bismuth tin telluride Bi$_2$Sn$_3$Te$_6$ in R$\bar{3}$m; r2SCAN+rVV10; heaviest directional mass among electrons and holes: 1.24 mₑ